{"compound": "Ba4SrZn5", "space_group": "P4/mmm", "method": "PET-OMAD-S (machine-learned potential)", "C44 [GPa]": 18.97, "Voigt-Reuss-Hill Poisson ratio ν_VRH": 0.217, "longitudinal wave speed cL in a polycrystal [km s⁻¹]": 3.032, "transverse sound velocity vt of the polycrystalline aggregate [km s⁻¹]": 1.823, "θD from elastic constants [K]": 190.9}
{"compound": "PtAg₄", "space_group": "I4/m", "method": "PET-OMat-S (machine-learned potential)", "C44 [GPa]": 44.05, "Voigt-Reuss-Hill Poisson ratio ν_VRH": 0.368, "longitudinal wave speed cL in a polycrystal [km s⁻¹]": 3.557, "transverse sound velocity vt of the polycrystalline aggregate [km s⁻¹]": 1.624, "θD from elastic constants [K]": 211.1}
{"compound": "TiIn₃", "space_group": "I4/mmm", "method": "PET-OMAD-S (machine-learned potential)", "C44 [GPa]": 41.05, "Voigt-Reuss-Hill Poisson ratio ν_VRH": 0.273, "longitudinal wave speed cL in a polycrystal [km s⁻¹]": 4.207, "transverse sound velocity vt of the polycrystalline aggregate [km s⁻¹]": 2.351, "θD from elastic constants [K]": 284.9}
{"compound": "CsCuF3", "space_group": "I4/mcm", "method": "HSE06", "C44 [GPa]": 19.25, "Voigt-Reuss-Hill Poisson ratio ν_VRH": 0.253, "longitudinal wave speed cL in a polycrystal [km s⁻¹]": 3.246, "transverse sound velocity vt of the polycrystalline aggregate [km s⁻¹]": 1.866, "θD from elastic constants [K]": 238.1}
{"compound": "MnFe₂Ni", "space_group": "R3̄m", "method": "MEAM (force field)", "C44 [GPa]": 37.55, "Voigt-Reuss-Hill Poisson ratio ν_VRH": 0.359, "longitudinal wave speed cL in a polycrystal [km s⁻¹]": 5.433, "transverse sound velocity vt of the polycrystalline aggregate [km s⁻¹]": 2.545, "θD from elastic constants [K]": 374.9}
{"compound": "ordered In₀.₈Ga₀.₂As", "space_group": "I4̄", "method": "PBEsol", "C44 [GPa]": 37.96, "Voigt-Reuss-Hill Poisson ratio ν_VRH": 0.287, "empirically estimated Vickers hardness [GPa]": 4.340, "longitudinal wave speed cL in a polycrystal [km s⁻¹]": 4.162, "transverse sound velocity vt of the polycrystalline aggregate [km s⁻¹]": 2.274, "θD from elastic constants [K]": 251.7}
{"compound": "Ba₂MgF₆", "space_group": "I4/mmm", "method": "SevenNet-0 (machine-learned potential)", "C44 [GPa]": 30.65, "Voigt-Reuss-Hill Poisson ratio ν_VRH": 0.273, "longitudinal wave speed cL in a polycrystal [km s⁻¹]": 4.408, "transverse sound velocity vt of the polycrystalline aggregate [km s⁻¹]": 2.463, "θD from elastic constants [K]": 327.3}
{"compound": "Co₃Pd₃Ni", "space_group": "R3m", "method": "EAM (force field)", "C44 [GPa]": 50.50, "Voigt-Reuss-Hill Poisson ratio ν_VRH": 0.352, "longitudinal wave speed cL in a polycrystal [km s⁻¹]": 4.960, "transverse sound velocity vt of the polycrystalline aggregate [km s⁻¹]": 2.368, "θD from elastic constants [K]": 337.7}
{"compound": "TaRh", "space_group": "P4/mmm", "method": "PET-OMAD-S (machine-learned potential)", "C44 [GPa]": 95.73, "Voigt-Reuss-Hill Poisson ratio ν_VRH": 0.345, "longitudinal wave speed cL in a polycrystal [km s⁻¹]": 4.728, "transverse sound velocity vt of the polycrystalline aggregate [km s⁻¹]": 2.299, "θD from elastic constants [K]": 309.3}
{"compound": "Rb₂MgFeH₆", "space_group": "P3̄m1", "method": "MACE-MPA-0+D3(BJ) (machine-learned potential)", "C44 [GPa]": 3.48, "Voigt-Reuss-Hill Poisson ratio ν_VRH": 0.320, "longitudinal wave speed cL in a polycrystal [km s⁻¹]": 3.696, "transverse sound velocity vt of the polycrystalline aggregate [km s⁻¹]": 1.903, "θD from elastic constants [K]": 263.6}
{"compound": "TiNb₃C₃", "space_group": "R3m", "method": "MACE-MPA-0 (machine-learned potential)", "remark": "doubtful: the cell is unstable against strain in DFT", "C44 [GPa]": 9.46, "Voigt-Reuss-Hill Poisson ratio ν_VRH": 0.389}
{"compound": "Sn₄PtS₈Se₂", "space_group": "P3m1", "method": "PET-MAD-S 1.6+D3(BJ) (machine-learned potential)", "C44 [GPa]": 12.63, "Voigt-Reuss-Hill Poisson ratio ν_VRH": 0.261}
{"compound": "AlZn₂SbO₆", "space_group": "R3", "method": "SevenNet-l3i5+D3(BJ) (machine-learned potential)", "C44 [GPa]": 88.88, "Voigt-Reuss-Hill Poisson ratio ν_VRH": 0.289, "longitudinal wave speed cL in a polycrystal [km s⁻¹]": 7.232, "transverse sound velocity vt of the polycrystalline aggregate [km s⁻¹]": 3.939, "θD from elastic constants [K]": 602.6}
{"compound": "B₅PAs₃Sb", "space_group": "R3m", "method": "PET-OMat-S (machine-learned potential)", "C44 [GPa]": 101.5, "Voigt-Reuss-Hill Poisson ratio ν_VRH": 0.159, "empirically estimated Vickers hardness [GPa]": 16.57, "longitudinal wave speed cL in a polycrystal [km s⁻¹]": 7.373, "transverse sound velocity vt of the polycrystalline aggregate [km s⁻¹]": 4.696, "θD from elastic constants [K]": 631.7}
{"compound": "CoPt₄", "space_group": "I4/m", "method": "MEAM (force field)", "C44 [GPa]": 97.85, "Voigt-Reuss-Hill Poisson ratio ν_VRH": 0.373, "longitudinal wave speed cL in a polycrystal [km s⁻¹]": 4.332, "transverse sound velocity vt of the polycrystalline aggregate [km s⁻¹]": 1.948, "θD from elastic constants [K]": 268.4}
{"compound": "NbRuPt₂", "space_group": "P4/mmm", "method": "MACE-MPA-0 (machine-learned potential)", "C44 [GPa]": 175.5, "Voigt-Reuss-Hill Poisson ratio ν_VRH": 0.295}
{"compound": "TaAg₈", "space_group": "I4/mmm", "method": "PET-OMAD-S (machine-learned potential)", "C44 [GPa]": 62.90, "highest zone-center phonon frequency of the computed cell [1/cm]": 159.2, "Voigt-Reuss-Hill Poisson ratio ν_VRH": 0.385, "longitudinal wave speed cL in a polycrystal [km s⁻¹]": 3.809, "transverse sound velocity vt of the polycrystalline aggregate [km s⁻¹]": 1.646, "θD from elastic constants [K]": 216.5}
{"compound": "Mn₂Fe₅Co", "space_group": "P3m1", "method": "MEAM (force field)", "C44 [GPa]": 38.46, "Voigt-Reuss-Hill Poisson ratio ν_VRH": 0.373, "longitudinal wave speed cL in a polycrystal [km s⁻¹]": 5.425, "transverse sound velocity vt of the polycrystalline aggregate [km s⁻¹]": 2.438, "θD from elastic constants [K]": 359.7}
{"compound": "ordered Mg₀.₇₅Cd₀.₂₅B₂", "space_group": "P6/mmm", "method": "SevenNet-0 (machine-learned potential)", "C44 [GPa]": 19.51, "highest zone-center phonon frequency of the computed cell [1/cm]": 777.9, "mixing enthalpy with respect to P6/mmm MgB₂ and P6/mmm CdB₂ [meV atom⁻¹]": -3.598, "Voigt-Reuss-Hill Poisson ratio ν_VRH": 0.340}
{"compound": "Pt2CuGa", "space_group": "P4/mmm", "method": "PET-OMat-S (machine-learned potential)", "C44 [GPa]": 70.45, "Voigt-Reuss-Hill Poisson ratio ν_VRH": 0.339, "longitudinal wave speed cL in a polycrystal [km s⁻¹]": 4.270, "transverse sound velocity vt of the polycrystalline aggregate [km s⁻¹]": 2.106, "θD from elastic constants [K]": 289.6}
{"compound": "VSnO4", "space_group": "I41md", "method": "PET-OMat-S (machine-learned potential)", "C44 [GPa]": 94.97, "Voigt-Reuss-Hill Poisson ratio ν_VRH": 0.301, "longitudinal wave speed cL in a polycrystal [km s⁻¹]": 7.486, "transverse sound velocity vt of the polycrystalline aggregate [km s⁻¹]": 3.996, "θD from elastic constants [K]": 589.8}
{"compound": "FeAlGe", "space_group": "P4/nmm", "method": "PET-OMat-S (machine-learned potential)", "C44 [GPa]": 61.11, "Voigt-Reuss-Hill Poisson ratio ν_VRH": 0.262, "longitudinal wave speed cL in a polycrystal [km s⁻¹]": 6.125, "transverse sound velocity vt of the polycrystalline aggregate [km s⁻¹]": 3.477, "θD from elastic constants [K]": 473.1}
{"compound": "AuAsO4", "space_group": "I-4", "method": "MACE-MPA-0 (machine-learned potential)", "C44 [GPa]": 22.24, "Voigt-Reuss-Hill Poisson ratio ν_VRH": 0.193, "longitudinal wave speed cL in a polycrystal [km s⁻¹]": 3.424, "transverse sound velocity vt of the polycrystalline aggregate [km s⁻¹]": 2.112, "θD from elastic constants [K]": 283.0}
{"compound": "Cu₄In₅Sn₃", "space_group": "I4̄2m", "method": "MACE-MPA-0 (machine-learned potential)", "C44 [GPa]": 15.37, "highest zone-center phonon frequency of the computed cell [1/cm]": 138.9, "Voigt-Reuss-Hill Poisson ratio ν_VRH": 0.359, "longitudinal wave speed cL in a polycrystal [km s⁻¹]": 3.303, "transverse sound velocity vt of the polycrystalline aggregate [km s⁻¹]": 1.550, "θD from elastic constants [K]": 184.3}
{"compound": "La5RuSe4", "space_group": "I4/m", "method": "PET-OMAD-S (machine-learned potential)", "C44 [GPa]": 9.21, "Voigt-Reuss-Hill Poisson ratio ν_VRH": 0.351, "longitudinal wave speed cL in a polycrystal [km s⁻¹]": 3.732, "transverse sound velocity vt of the polycrystalline aggregate [km s⁻¹]": 1.788, "θD from elastic constants [K]": 199.0}
{"compound": "Ni2AuIn", "space_group": "I-4m2", "method": "MACE-MPA-0 (machine-learned potential)", "C44 [GPa]": 50.50, "Voigt-Reuss-Hill Poisson ratio ν_VRH": 0.387}
{"compound": "La₂Hf₂O₅Se₂", "space_group": "I4/mmm", "method": "MACE-MPA-0 (machine-learned potential)", "C44 [GPa]": 36.15, "Voigt-Reuss-Hill Poisson ratio ν_VRH": 0.286, "longitudinal wave speed cL in a polycrystal [km s⁻¹]": 4.852, "transverse sound velocity vt of the polycrystalline aggregate [km s⁻¹]": 2.657, "θD from elastic constants [K]": 331.3}
{"compound": "CaZn₇O₈", "space_group": "P3m1", "method": "MACE-MPA-0 (machine-learned potential)", "C44 [GPa]": 30.14, "Voigt-Reuss-Hill Poisson ratio ν_VRH": 0.373}
{"compound": "Ba₂Rh", "space_group": "P3̄m1", "method": "PET-OMAD-S (machine-learned potential)", "C44 [GPa]": 25.64, "Voigt-Reuss-Hill Poisson ratio ν_VRH": 0.103, "longitudinal wave speed cL in a polycrystal [km s⁻¹]": 2.850, "transverse sound velocity vt of the polycrystalline aggregate [km s⁻¹]": 1.896, "θD from elastic constants [K]": 178.1}
{"compound": "CsSmS₂", "space_group": "P6₃/mmc", "method": "SevenNet-l3i5 (machine-learned potential)", "C44 [GPa]": 17.84, "Voigt-Reuss-Hill Poisson ratio ν_VRH": 0.270}
{"compound": "Sc₄MoAl₃", "space_group": "I4/mmm", "method": "PBEsol", "C44 [GPa]": 79.72, "Voigt-Reuss-Hill Poisson ratio ν_VRH": 0.259}
{"compound": "Rh4Ni3Ge", "space_group": "I4/mmm", "method": "PET-OMat-S (machine-learned potential)", "C44 [GPa]": 118.4, "Voigt-Reuss-Hill Poisson ratio ν_VRH": 0.329, "longitudinal wave speed cL in a polycrystal [km s⁻¹]": 5.462, "transverse sound velocity vt of the polycrystalline aggregate [km s⁻¹]": 2.756, "θD from elastic constants [K]": 392.4}